Calculated properties

compound; symmetry; method; magnetic moment per atom [μB per atom]
tetragonal Br2Ca2CoO2; I4/mmm; r²SCAN+rVV10; 0.00
rhombohedral AcRbS2; R-3m; hybrid DFT (HSE06); 0.00
rhombohedral Be3GeTi2; R-3m; DFT (r2SCAN); 0.00
Cs4LaTaP4; I222; DFT (r2SCAN); 0.00